When C1 P2 Sc4 (I4/mmm) is calculated with PET-OMat-S (machine-learned potential), the incompressibility is 101 GPa.
We ran PBEsol on calcium tungsten oxide (Ca3W2O7) (I4/mmm) and found that its incompressibility is 180 GPa.
When Hf1 S2 Se2 Sn1 (P2/m) is calculated with rev-vdW-DF2, the incompressibility is 34 GPa.
When LuGe (Cmcm) (on the lattice of YGe) is calculated with PET-MAD-S 1.6 (machine-learned potential), the incompressibility is 58 GPa.
We ran PET-OMat-S (machine-learned potential) on Ta2PdSb3 (P-4m2) (on the lattice of Hf2PdSb3) and found that its incompressibility is 84 GPa.
When C1 In6 N2 (C2/m) is calculated with PBEsol, the incompressibility is 86 GPa.
We ran PBEsol on As1 Li3 S3 Te1 (R3m) and found that its incompressibility is 9 GPa.
We ran MACE-MPA-0 (machine-learned potential) on the Mg-Y-In compound Mg2Y3In (Cmmm) and found that its incompressibility is 49 GPa.
We ran PET-OMat-S (machine-learned potential) on NbFe6Ge4Si2 (P6/mmm) and found that its incompressibility is 144 GPa.
We ran PET-MAD-S 1.6 (machine-learned potential) on strontium lithium silver phosphide (Sr2LiAgP2) (Pmm2) and found that its incompressibility is 51 GPa.
When the Y-Pd-Au-Ga compound Y2PdAu3Ga4 (P-4m2) (in the Y2PdCu3Ga4 lattice) is calculated with PBEsol (remark: doubtful: the result may have an error that comes from the set-up or the analysis), the incompressibility is 172 GPa.
When the Y-Co-Zn compound Y3Co2Zn (P4/mmm) is calculated with HSE06 (remark: doubtful), the incompressibility is 64 GPa.
We ran SevenNet-0 (machine-learned potential) on the Mn-Nb-Fe compound Mn3NbFe2 (P4/mmm) (remark: doubtful: it relaxed to a cell whose proportions differ from the given one's by over 8%) and found that its incompressibility is 209 GPa.
When C4H5N3Se5 (P-1) is calculated with r²SCAN+D3(BJ), the incompressibility is 8 GPa.
We ran PET-OMat-S (machine-learned potential) on the Ba-Zn-Ga compound Ba2ZnGa (Imm2) and found that its incompressibility is 23 GPa.
When molybdenum manganese indium carbide (Mo3MnIn2C2) (P3m1) is calculated with PET-OMat-S (machine-learned potential), the incompressibility is 155 GPa.